orthorhombic CsF$_5$ (Imm2); an independent-particle absorption spectrum (r2SCAN, shifted to HSE06's gap); birefringence at 589 nm 0.667; refractive index at 589 nm 1.81; computed absorption onset offset E$_{onset}$ − E$_g$ 0.06 eV
monoclinic RbTeO$_2$F (P2$_1$/m); an independent-particle absorption spectrum (r2SCAN, shifted to HSE06's gap); birefringence at 589 nm 0.169; refractive index at 589 nm 1.73; computed absorption onset offset E$_{onset}$ − E$_g$ 0.02 eV
hexagonal KAgSe (P6$_3$/mmc); an independent-particle absorption spectrum (r2SCAN+rVV10, shifted to HSE06's gap); birefringence at 589 nm 0.610; refractive index at 589 nm 2.57; computed absorption onset offset E$_{onset}$ − E$_g$ 0.01 eV
orthorhombic NaCuS (Cmcm); an independent-particle absorption spectrum (r2SCAN+rVV10, shifted to HSE06's gap); birefringence at 589 nm 2.560; refractive index at 589 nm 3.17; computed absorption onset offset E$_{onset}$ − E$_g$ 0.28 eV